- MoGeO2 [R-3m], (11-20) surface, 8.4 Å film: r2SCAN mean NN distance 2.046 Å, slab thickness d between the centres of the outermost atoms 7.252 Å, closest atom–atom distance 1.959 Å
- GeO [Pca21, No. 29], free-standing 2D crystal, number of layers: 2: r2SCAN+rVV10 mean NN distance 1.920 Å, geometric thickness (center to center of the outermost atoms) 7.611 Å, mean interlayer spacing ⟨d⟩ 5.298 Å